Calculated properties

Compound	Space group	System	Method	Result
TiSiO$_{4}$	C2, #5	+1.5% biaxial strain in the (001) plane	PBE	volume 21.4 Å³/atom
Ge$_{2}$SbAlTe$_{5}$	P3m1, #156	-1% biaxial strain in the (0001) plane	rev-vdW-DF2	strain normal to the (0001) plane 0.981 %
NbZrCN	R3m	on the lattice of HfZrCN	r2SCAN	theoretical band gap 0.00 eV
Al4Se3S	P3m1	+1% uniaxial strain along [11-20], other dimensions held	HSE06	theoretical band gap 1.72 eV